Simulation summary

Task: estimate the Boltzmann transport at a constant relaxation time (r²SCAN's bands fitted to HSE06's, with spin-orbit coupling) result for ordered Sn₀.₇₅Ge₀.₂₅ (I4̄2d, no. 122) (temperature: 300, bands: hse06, doping: 20).
Answer: Seebeck coefficient with 10²⁰ holes per cm³ at 300 K from the bands alone 60 μV/K, conductivity mass with 10²⁰ holes per cm³ at 300 K 0.31 mₑ, complexity factor with 10²⁰ holes per cm³ at 300 K 1.6, peak power factor with holes at 300 K for 10 fs 3.1 μW/(cm K²), peak power factor with holes at 300 K for 10 fs along the best axis 3.1 μW/(cm K²) and ratio of the best axis's peak power factor with holes at 300 K to the worst axis's at that doping 1.0

Q: What does Boltzmann transport at a constant relaxation time (r²SCAN's bands fitted to HSE06's, with spin-orbit coupling) give for BiCuTeSe (R3m) (temperature: 300, bands: hse06, doping: 20)?
A: The Seebeck coefficient with 10²⁰ holes per cm³ at 300 K from the bands alone is 113 μV/K, the conductivity mass with 10²⁰ holes per cm³ at 300 K is 0.52 mₑ, the complexity factor with 10²⁰ holes per cm³ at 300 K is 2.3, the peak power factor with holes at 300 K for 10 fs is 7.2 μW/(cm K²), the peak power factor with holes at 300 K for 10 fs along the best axis is 9.8 μW/(cm K²) and the ratio of the best axis's peak power factor with holes at 300 K to the worst axis's at that doping is 4.7.

Task: estimate the Boltzmann transport at a constant relaxation time (r²SCAN's bands fitted to HSE06's, with spin-orbit coupling) result for Li₂LaScCd₂Sb₂As₂ (P3̄m1, no. 164) (temperature: 300, bands: hse06, doping: 20).
Answer: Seebeck coefficient with 10²⁰ holes per cm³ at 300 K from the bands alone 26 μV/K, conductivity mass with 10²⁰ holes per cm³ at 300 K 0.27 mₑ, complexity factor with 10²⁰ holes per cm³ at 300 K 0.6, peak power factor with holes at 300 K for 10 fs 2.7 μW/(cm K²), peak power factor with holes at 300 K for 10 fs along the best axis 5.0 μW/(cm K²) and ratio of the best axis's peak power factor with holes at 300 K to the worst axis's at that doping 8.2

Q: What does Boltzmann transport at a constant relaxation time (r²SCAN's bands fitted to HSE06's, with spin-orbit coupling) give for AgCuHgGeTe4 (I-4) (temperature: 300, bands: hse06, doping: 20)?
A: The Seebeck coefficient with 10²⁰ holes per cm³ at 300 K from the bands alone is 83 μV/K, the conductivity mass with 10²⁰ holes per cm³ at 300 K is 0.47 mₑ, the complexity factor with 10²⁰ holes per cm³ at 300 K is 1.5, the peak power factor with holes at 300 K for 10 fs is 4.5 μW/(cm K²), the peak power factor with holes at 300 K for 10 fs along the best axis is 4.9 μW/(cm K²) and the ratio of the best axis's peak power factor with holes at 300 K to the worst axis's at that doping is 1.1.